When Zr5CoSb3 (space group P63/mcm) is calculated with r2SCAN, the plasma frequency is 2.69 eV, the rms Fermi velocity is 3.32 ×10⁵ m/s, the resistivity times mean free path is 24.0 ×10⁻¹⁶ Ω m², the lowest plasma frequency is 2.03 eV, the highest plasma frequency is 3.67 eV and the resistivity times mean free path along best axis is 13.8 ×10⁻¹⁶ Ω m².
When trigonal BaGa2MgPt2 (space group P-3m1) is calculated with r2SCAN, the plasma frequency is 5.43 eV, the rms Fermi velocity is 7.41 ×10⁵ m/s, the resistivity times mean free path is 13.4 ×10⁻¹⁶ Ω m², the lowest plasma frequency is 1.81 eV, the highest plasma frequency is 6.52 eV and the resistivity times mean free path along best axis is 9.53 ×10⁻¹⁶ Ω m².
We ran r2SCAN on orthorhombic AuGa4PtSc2 (space group Amm2) and found that its plasma frequency is 3.55 eV, its rms Fermi velocity is 5.89 ×10⁵ m/s, its resistivity times mean free path is 24.6 ×10⁻¹⁶ Ω m², its lowest plasma frequency is 2.53 eV, its highest plasma frequency is 4.18 eV and its resistivity times mean free path along best axis is 17.7 ×10⁻¹⁶ Ω m².
When Ba2Au4InAl3 (space group P-4m2) is calculated with r2SCAN, the plasma frequency is 4.40 eV, the rms Fermi velocity is 5.60 ×10⁵ m/s, the resistivity times mean free path is 15.8 ×10⁻¹⁶ Ω m², the lowest plasma frequency is 3.45 eV, the highest plasma frequency is 4.81 eV and the resistivity times mean free path along best axis is 12.7 ×10⁻¹⁶ Ω m².
We ran r2SCAN on triclinic CuGa2SSe3 (space group P1) and found that its plasma frequency is 2.44 eV, its rms Fermi velocity is 2.54 ×10⁵ m/s, its resistivity times mean free path is 22.8 ×10⁻¹⁶ Ω m², its lowest plasma frequency is 2.23 eV, its highest plasma frequency is 2.63 eV and its resistivity times mean free path along best axis is 20.1 ×10⁻¹⁶ Ω m².
We ran r2SCAN on Ti3Ni2Pd2As4 (space group Pm) and found that its plasma frequency is 1.11 eV, its rms Fermi velocity is 2.00 ×10⁵ m/s, its resistivity times mean free path is 85.7 ×10⁻¹⁶ Ω m², its lowest plasma frequency is 0.99 eV, its highest plasma frequency is 1.26 eV and its resistivity times mean free path along best axis is 69.0 ×10⁻¹⁶ Ω m².
When BaPdAuIn (space group R3m) is calculated with r2SCAN, the plasma frequency is 5.04 eV, the rms Fermi velocity is 7.54 ×10⁵ m/s, the resistivity times mean free path is 16.0 ×10⁻¹⁶ Ω m², the lowest plasma frequency is 2.54 eV, the highest plasma frequency is 5.91 eV and the resistivity times mean free path along best axis is 12.2 ×10⁻¹⁶ Ω m².
When tetragonal AlAu2EuGa (space group P4/nmm) is calculated with r2SCAN, the plasma frequency is 3.88 eV, the rms Fermi velocity is 4.52 ×10⁵ m/s, the resistivity times mean free path is 15.6 ×10⁻¹⁶ Ω m², the lowest plasma frequency is 2.64 eV, the highest plasma frequency is 4.37 eV and the resistivity times mean free path along best axis is 12.5 ×10⁻¹⁶ Ω m².
When trigonal CoIn2Pd3Se6 (space group P-3m1) is calculated with r2SCAN, the plasma frequency is 2.77 eV, the rms Fermi velocity is 5.51 ×10⁵ m/s, the resistivity times mean free path is 36.1 ×10⁻¹⁶ Ω m², the lowest plasma frequency is 2.63 eV, the highest plasma frequency is 2.85 eV and the resistivity times mean free path along best axis is 34.7 ×10⁻¹⁶ Ω m².
When Ru2CrSb (space group Fm-3m) is calculated with r2SCAN, the plasma frequency is 2.62 eV, the rms Fermi velocity is 2.22 ×10⁵ m/s and the resistivity times mean free path is 17.5 ×10⁻¹⁶ Ω m².
We ran r2SCAN on trigonal PtSn6Sr2 (space group P-3m1) and found that its plasma frequency is 4.96 eV, its rms Fermi velocity is 8.25 ×10⁵ m/s, its resistivity times mean free path is 17.5 ×10⁻¹⁶ Ω m², its lowest plasma frequency is 3.90 eV, its highest plasma frequency is 5.42 eV and its resistivity times mean free path along best axis is 14.8 ×10⁻¹⁶ Ω m².
We ran r2SCAN on hexagonal Al3CaLa5 (space group P63/mcm) and found that its plasma frequency is 2.16 eV, its rms Fermi velocity is 2.38 ×10⁵ m/s, its resistivity times mean free path is 26.7 ×10⁻¹⁶ Ω m², its lowest plasma frequency is 1.74 eV, its highest plasma frequency is 2.81 eV and its resistivity times mean free path along best axis is 15.1 ×10⁻¹⁶ Ω m².
We ran r2SCAN on cubic CHf3N3Zr (space group Pm-3m) and found that its plasma frequency is 7.49 eV, its rms Fermi velocity is 9.84 ×10⁵ m/s and its resistivity times mean free path is 8.85 ×10⁻¹⁶ Ω m².
When orthorhombic InPtSc (space group Pnma) is calculated with r2SCAN, the plasma frequency is 3.51 eV, the rms Fermi velocity is 4.26 ×10⁵ m/s, the resistivity times mean free path is 18.5 ×10⁻¹⁶ Ω m², the lowest plasma frequency is 2.84 eV, the highest plasma frequency is 4.00 eV and the resistivity times mean free path along best axis is 15.1 ×10⁻¹⁶ Ω m².
When orthorhombic CaGaLaPd (space group Amm2) is calculated with r2SCAN, the plasma frequency is 3.36 eV, the rms Fermi velocity is 3.65 ×10⁵ m/s, the resistivity times mean free path is 16.9 ×10⁻¹⁶ Ω m², the lowest plasma frequency is 2.89 eV, the highest plasma frequency is 3.61 eV and the resistivity times mean free path along best axis is 14.9 ×10⁻¹⁶ Ω m².
We ran r2SCAN on tetragonal ordered SrMg0.5Zn1.5Al2 (space group P-4m2) and found that its plasma frequency is 5.28 eV, its rms Fermi velocity is 7.59 ×10⁵ m/s, its resistivity times mean free path is 14.0 ×10⁻¹⁶ Ω m², its lowest plasma frequency is 4.77 eV, its highest plasma frequency is 5.52 eV and its resistivity times mean free path along best axis is 12.5 ×10⁻¹⁶ Ω m².